Calculated properties

* V3Ag4 [P6/mmm]: PET-MAD-S 1.6 (machine-learned potential) enthalpy of formation 0.4 eV/atom
* ordered Ba0.5Sr0.25Ca0.25 [Cmm2]: optB88-vdW V/N 52 A^3/atom
* TiWVC3 [P3m1], under biaxial strain of -0.5% in the (10-10) plane: DFT-PBEsol V/N 10 A^3/atom
* La2PtAg [P4/mmm]: DFT (r2SCAN) electronic density of states near the Fermi level (within about 0.2 eV) 0.908 states/eV per atom, average band velocity magnitude at E_F 4.441 10⁵ m/s, free-carrier plasma energy averaged over all directions 5.157 eV, bare in-plane plasma frequency ω_p,ab 5.264 eV, Drude ħω_p (c-axis component) 4.935 eV, direction-averaged ρλ 9.871 10⁻¹⁶ Ω m²
* Ti3Zn2Si [P4/mmm]: PET-OMat-S (machine-learned potential) V/N 15 A^3/atom
* Ag2CdGeTe2Se2 [C2], -1.5% biaxial strain in the (100) plane: hybrid DFT (HSE06) calculated direct band gap 0.752 eV, ΔE vs. the undeformed cell 1.971 meV per atom, average in-plane stress (σ_xx + σ_yy)/2 (tensile > 0) -0.729 GPa
* CsCl-type YAg: vdW-DF-cx electronic density of states near the Fermi level (within about 0.4 eV) 0.812 states/eV per atom
* LiSb3O4Cl2 [Amm2], +2% biaxial strain in the (100) plane: MACE-MPA-0 (machine-learned potential) lowest zone-centre optic mode frequency (negative when imaginary) 36.99 cm⁻¹
* NbRhCo2 [P4/mmm]: DFT (LDA) electronic density of states near the Fermi level (within about 0.2 eV) 0.847 states/eV per atom, average band velocity magnitude at E_F 3.231 10⁵ m/s, Voigt–Reuss–Hill shear modulus 155.9 GPa, E_Hill 395.8 GPa, single-crystal elastic constant C11 441.5 GPa, single-crystal elastic constant C12 223.2 GPa
* HfVPtS6 [P3m1], on the lattice of HfNbPtS6: PBEsol+SOC electronic density of states near the Fermi level (within about 0.2 eV) 0.282 states/eV per atom, largest atomic spin magnetic moment 1.143 μ_B, magnitude of the largest atomic orbital magnetic moment 0.015 μ_B
* V3IrGeSi3 [R3], constrained to the Co3IrGeSi3 lattice: DFT-PBEsol electronic density of states near the Fermi level (within about 0.2 eV) 0.737 states/eV per atom
* Ba2Sb [Fm-3m]: hybrid DFT (HSE06) (remark: without LO-TO splitting) highest-frequency Γ mode without LO–TO splitting 107 cm⁻¹
* Ti6Ga2N [I4/mmm]: hybrid DFT (HSE06) calculated energy gap 0.0 eV
* Fr3Cs3H2F4 [C2/m]: DFT (r2SCAN) average electron effective mass 0.44 m_0
* BiSeBr [P63mc]: HSE06+D3 V/N 32 A^3/atom
* ZrAu2Ga [I4/mmm]: hybrid DFT (HSE06) electronic density of states near the Fermi level (within about 0.2 eV) 0.374 states/eV per atom, average band velocity magnitude at E_F 6.996 10⁵ m/s